2,2,6,6-tetramethyl-3,5-heptanedione (enol) adsorbed on methylated amorphous SiO<sub>2</sub> with 2.8 × 10¹⁴ Si-CH<sub>3</sub>/cm² and 1.4 × 10¹⁴ OH/cm² (SiOCH model) (1.45 nm² periodic slab model) was studied in r2SCAN+rVV10 (remark: one patch of a glass that a learned potential made; the slab may have a lower form), where its shortest O–H distance between the molecule and the surface (O in the molecule, H in the surface) equals 1.66 Å and its net molecular charge in the adsorbed state (Bader partitioning) equals 0.04 e.
Within r2SCAN, the Cl_Si substitution at the CSL Σ5 (210)[001] symmetric tilt boundary in CaF2-structured NiSi<sub>2</sub> (solute coverage of one atom per 1.30 nm²) (remark: not checked against measurements; the cut leaves faces that lie above the crystal's plain ones) is found to have a Rice-Wang embrittlement energy per solute atom, signed negative for embrittlers and positive for cohesion enhancers, solute at its lowest-energy site on either fracture surface of -2.68 eV, a change in work of separation per unit area (solute at its most stable site on either fracture surface) of -0.33 J/m2 and a segregation energy at the free surface for the solute in its preferred site on either fracture surface, zero at a substitutional site in bulk NiSi<sub>2</sub> (negative = segregates) of -4.70 eV.
Within PBE0-D3(BJ)//ωB97X-D3(BJ), cleavage of the BCl<sub>2</sub>(NH<sub>3</sub>)–Cl bond in gas-phase BCl<sub>3</sub>(NH<sub>3</sub>) (remark: not checked against measurements) is found to have a ΔE<sub>diss</sub>(0 K) of 4.88 eV.
Within PBEsol, randomly placed interstitial C atoms in nickel monoaluminide (NiAl) (Pm-3m, No. 221) (2.8 per 100 host lattice sites, initially placed at the site picked by a machine-learned interatomic potential) (remark: the interstitials may not be on their most stable site; many interstitials left their starting site) is found to have a closest C···C contact of 3.39 Å, a shortest C–Al distance of 2.01 Å, a shortest C–Ni distance of 1.80 Å, a closest Al···Al contact of 2.76 Å, a shortest Al–Ni distance of 2.31 Å and a closest Ni···Ni contact of 2.50 Å.
Within transition-state theory on HSE06-D3(BJ)//r2SCAN+rVV10, the reaction Mo(cht)(CO)2* + H2 → Mo(cht)(CO)2(H2) (which leaves the surface) on amorphous Si3N4 with 4.3 NH2 and 4.3 NH per nm², carrying the product of Mo(cht)(CO)3 → Mo(cht)(CO)2* + CO (1.16 nm² cell, gas at 10 Pa) (remark: not checked against measurements; a lower path may exist; its edge-sharing tetrahedra may be unusually reactive; one patch of a glass that a learned potential made; the slab has a lower form) is found to have a lg(r<sub>net</sub> / s⁻¹) per site, competing pathways excluded, T = 150 °C of -8.4, a lg(r<sub>net</sub> / s⁻¹) per site, competing pathways excluded, T = 250 °C of -6.0, a lg(r<sub>net</sub> / s⁻¹) per site, competing pathways excluded, T = 350 °C of -4.4 and a lg(r<sub>net</sub> / s⁻¹) per site, competing pathways excluded, T = 450 °C of -3.2.
Within r2SCAN ΔSCF on r2SCAN+rVV10 geometries, a B atom (bonded to 3 Cl, and to Si of the surface) of intact adsorbed BCl3 on bare NiSi(010), in the setting Pnma, whose b is the shortest axis (coverage 0.89 per nm²) (remark: its lab check passed, but had no case like this; the thin slab distorts; the surface is metastable, as it has a lower form; at best metastable, as a reacted form is lower) is found to have a B 1s binding energy (referenced to the Fermi level, calibrated to one measured line) of 191.28 eV.
Within rev-vdW-DF2, Hhfac adsorbed on Ru(0001) (Hhfac: hexafluoroacetylacetone (enol)) (remark: this method missed its lab check on binding energies) is found to have an adsorption free energy in the harmonic approximation at 200 °C and 10 Pa of -0.79 eV, an adsorption free energy in the harmonic approximation at 300 °C and 10 Pa of -0.48 eV and an adsorption free energy in the harmonic approximation at 400 °C and 10 Pa of -0.17 eV.
the reaction NbCp(CO)3* → Nb(CO)3* + (Cp)* on Si-terminated NbSi2(10-12) was studied in harmonic transition-state theory on rev-vdW-DF2 (remark: this method missed its lab check on barriers; the surface itself rearranges; the saddle has no imaginary mode on a rigid slab; the barrier may be too low, as DFT didn't follow the whole path; the barrier may be far too high, as the path may not begin at the reactant's lowest pose; DFT didn't follow the whole path), where its lg(k<sub>fwd</sub>/s⁻¹) at 200 °C equals -3.5, its lg(k<sub>fwd</sub>/s⁻¹) at 300 °C equals -0.7 and its lg(k<sub>fwd</sub>/s⁻¹) at 400 °C equals 1.4.